First-principles data

VMo3N4 (space group P-3m1); PET-OMat-S (machine-learned potential); elastic constant C$_{44}$: 227.3 GPa; Poisson's ratio ν$_H$ in the Hill approximation: 0.246; speed of sound (longitudinal, polycrystalline): 8.691 km s⁻¹; isotropic aggregate V$_S$: 5.047 km s⁻¹; Debye temperature from elastic constants: 780.0 K
ZnCl$_2$ (zinc chloride) (space group P4$_2$/nmc); SevenNet-0+D3(BJ) (machine-learned potential); elastic constant C$_{44}$: 8.51 GPa; Poisson's ratio ν$_H$ in the Hill approximation: 0.286
InBPSb (space group R3m), P = 3 GPa; MACE-MPA-0 (machine-learned potential); elastic constant C$_{44}$: 21.62 GPa; Poisson's ratio ν$_H$ in the Hill approximation: 0.344; speed of sound (longitudinal, polycrystalline): 4.802 km s⁻¹; isotropic aggregate V$_S$: 2.340 km s⁻¹; Debye temperature from elastic constants: 281.8 K
ordered GeTe$_{0.75}$Se$_{0.25}$ (space group R3m); PBEsol; elastic constant C$_{44}$: 41.80 GPa; Poisson's ratio ν$_H$ in the Hill approximation: 0.213; speed of sound (longitudinal, polycrystalline): 3.691 km s⁻¹; isotropic aggregate V$_S$: 2.229 km s⁻¹; Debye temperature from elastic constants: 249.5 K
fcc Pt; PBE; elastic constant C$_{44}$: 66.77 GPa [measured: C44 = 76.5 GPa (fcc)]
Sc$_2$GaAlO$_6$ (scandium gallium aluminum oxide) (space group R3); SevenNet-l3i5 (machine-learned potential); elastic constant C$_{44}$: 75.91 GPa; Poisson's ratio ν$_H$ in the Hill approximation: 0.303; speed of sound (longitudinal, polycrystalline): 7.966 km s⁻¹; isotropic aggregate V$_S$: 4.236 km s⁻¹; Debye temperature from elastic constants: 643.2 K
intermetallic Fe$_{11}$Ni (space group P-6m2); PET-OMat-S (machine-learned potential); elastic constant C$_{44}$: 103.2 GPa
B1 GeC; r2SCAN; elastic constant C$_{44}$: 160.8 GPa; Poisson's ratio ν$_H$ in the Hill approximation: 0.222; speed of sound (longitudinal, polycrystalline): 7.199 km s⁻¹; isotropic aggregate V$_S$: 4.303 km s⁻¹; Debye temperature from elastic constants: 652.5 K
chalcopyrite ZnGeP$_2$ (space group I-42d); CHGNet 0.3.0 (machine-learned potential); elastic constant C$_{44}$: 9.08 GPa; Poisson's ratio ν$_H$ in the Hill approximation: 0.426; speed of sound (longitudinal, polycrystalline): 4.161 km s⁻¹; isotropic aggregate V$_S$: 1.495 km s⁻¹; Debye temperature from elastic constants: 184.3 K [measured: Debye temperature = 428 K (tetragonal, single crystal)]
Fe3Ag (space group Pm-3m); PBEsol; elastic constant C$_{44}$: 110.3 GPa; largest local spin magnetic moment μ$_{spin}$: 2.540 μB; Poisson's ratio ν$_H$ in the Hill approximation: 0.344; speed of sound (longitudinal, polycrystalline): 5.380 km s⁻¹; isotropic aggregate V$_S$: 2.622 km s⁻¹; Debye temperature from elastic constants: 376.8 K
HgCd$_3$S$_2$Te$_2$ (space group P3m1); PET-OMat-S (machine-learned potential); elastic constant C$_{44}$: 11.89 GPa
MgNi$_3$O$_4$ (magnesium nickel oxide) (space group R-3m); PBEsol; elastic constant C$_{44}$: 113.5 GPa; largest local spin magnetic moment μ$_{spin}$: 1.251 μB; Poisson's ratio ν$_H$ in the Hill approximation: 0.301; speed of sound (longitudinal, polycrystalline): 7.347 km s⁻¹; isotropic aggregate V$_S$: 3.922 km s⁻¹; Debye temperature from elastic constants: 630.9 K
SrAl2ZrO6 (space group P4/mmm); rigid-ion Morse (force field); elastic constant C$_{44}$: 124.0 GPa
BeZn$_2$S$_2$Se (space group P3m1); PET-OMat-S+D3(BJ) (machine-learned potential); elastic constant C$_{44}$: 33.01 GPa; Poisson's ratio ν$_H$ in the Hill approximation: 0.291; speed of sound (longitudinal, polycrystalline): 5.434 km s⁻¹; isotropic aggregate V$_S$: 2.948 km s⁻¹; Debye temperature from elastic constants: 369.5 K
intermetallic NiCuAl (space group P3m1); SevenNet-0 (machine-learned potential); elastic constant C$_{44}$: 55.57 GPa; Poisson's ratio ν$_H$ in the Hill approximation: 0.363; speed of sound (longitudinal, polycrystalline): 5.214 km s⁻¹; isotropic aggregate V$_S$: 2.417 km s⁻¹; Debye temperature from elastic constants: 348.8 K
Hf$_4$Ti$_2$SiGeO$_{16}$ (space group P-4m2); MACE-MPA-0+D3(BJ) (machine-learned potential); elastic constant C$_{44}$: 44.41 GPa; Poisson's ratio ν$_H$ in the Hill approximation: 0.357; speed of sound (longitudinal, polycrystalline): 6.636 km s⁻¹; isotropic aggregate V$_S$: 3.128 km s⁻¹; Debye temperature from elastic constants: 460.8 K
Cs3BrI2 (space group I4/mmm); SevenNet-l3i5 (machine-learned potential); elastic constant C$_{44}$: 0.84 GPa
intermetallic Fe$_2$Co$_3$Cu$_3$ (space group P4mm); SevenNet-0 (machine-learned potential); elastic constant C$_{44}$: 82.23 GPa
TiAlSc$_2$O$_6$ (titanium aluminum scandium oxide) (space group R32); MACE-MPA-0 (machine-learned potential); elastic constant C$_{44}$: 54.73 GPa; Poisson's ratio ν$_H$ in the Hill approximation: 0.361; speed of sound (longitudinal, polycrystalline): 7.496 km s⁻¹; isotropic aggregate V$_S$: 3.491 km s⁻¹; Debye temperature from elastic constants: 515.7 K
ordered Hg$_{0.5}$Mg$_{0.5}$S (space group P4/mmm); PET-OMAD-S (machine-learned potential); elastic constant C$_{44}$: 30.60 GPa; Poisson's ratio ν$_H$ in the Hill approximation: 0.309; speed of sound (longitudinal, polycrystalline): 4.391 km s⁻¹; isotropic aggregate V$_S$: 2.310 km s⁻¹; Debye temperature from elastic constants: 288.1 K
ordered InP$_{0.5}$As$_{0.5}$ (space group P-4m2); GFN1-xTB (tight binding); elastic constant C$_{44}$: 23.96 GPa; Poisson's ratio ν$_H$ in the Hill approximation: 0.357; theoretical Vickers hardness (H$_v$, empirical model): 2.879 GPa; speed of sound (longitudinal, polycrystalline): 4.092 km s⁻¹; isotropic aggregate V$_S$: 1.931 km s⁻¹; Debye temperature from elastic constants: 215.0 K
InGa2AlO6 (space group R3); SevenNet-l3i5 (machine-learned potential); elastic constant C$_{44}$: 69.80 GPa; Poisson's ratio ν$_H$ in the Hill approximation: 0.310; speed of sound (longitudinal, polycrystalline): 7.030 km s⁻¹; isotropic aggregate V$_S$: 3.687 km s⁻¹; Debye temperature from elastic constants: 561.1 K
PbCaSn$_2$O$_6$ (lead calcium tin oxide) (space group P4/mmm); MACE-MPA-0 (machine-learned potential); elastic constant C$_{44}$: 71.85 GPa; Poisson's ratio ν$_H$ in the Hill approximation: 0.270; speed of sound (longitudinal, polycrystalline): 6.030 km s⁻¹; isotropic aggregate V$_S$: 3.387 km s⁻¹; Debye temperature from elastic constants: 469.4 K
Rb2Zr2O5 (space group P4/mmm); SevenNet-l3i5 (machine-learned potential); elastic constant C$_{44}$: 35.54 GPa; Poisson's ratio ν$_H$ in the Hill approximation: 0.316; speed of sound (longitudinal, polycrystalline): 5.418 km s⁻¹; isotropic aggregate V$_S$: 2.810 km s⁻¹; Debye temperature from elastic constants: 361.7 K